Calculated properties

We ran optB88-vdW//rev-vdW-DF2 on the reaction Ru(C6H6)(chd)* → Ru(C6H6)* + chd* on Ru(10-15) precovered with 5.9 CO per nm² (1.69 nm² cell, chd: 1,3-cyclohexadiene) (remark: the same calculation in rev-vdW-DF2 missed its lab check on clean surfaces' barriers; an adsorbate's ring lies on the surface, and has nearly left its metal; the barrier may be too high, as the path starts above the reactants' lowest state; DFT didn't follow the whole path) and found that its forward activation barrier from the adsorbed reactant is 1.96 eV.
We ran RPBE//rev-vdW-DF2 on the reaction BOC(CF3)(CHC(CF3)(O))* → hfac* + B* on Rh(100) (hfac: hexafluoroacetylacetonate) and found that its forward activation barrier from the adsorbed reactant is 0.98 eV.
When the reaction CO2* → CO* + O* on Mo(321) precovered with 9.0 CO per nm² (1.11 nm² cell) is calculated with optB88-vdW//rev-vdW-DF2 (remark: the same calculation in rev-vdW-DF2 missed its lab check on clean surfaces' barriers; the layer rearranges into a higher form than its reference, and a lower one may exist; the layer has a lower arrangement that the search missed; the barrier may be far too high, as the path may not begin at the reactant's lowest pose; the search may have missed a lower arrangement of the layer), the forward activation barrier from the adsorbed reactant is 0.61 eV.
We ran rev-vdW-DF2 on the dissociation of adsorbed HCOOH to adsorbed HCO and OH on the Ir(111) surface with CO preadsorbed at a coverage of 3.9 nm⁻² (periodic surface cell of 1.03 square nanometres) (remark: this method missed its lab check on clean surfaces' barriers) and found that its forward activation barrier from the adsorbed reactant is 0.47 eV, its transition-state energy relative to the separately adsorbed products is 0.17 eV and its coverage-induced shift of the transition-state energy from its clean-surface value, both relative to the gas phase is 0.15 eV.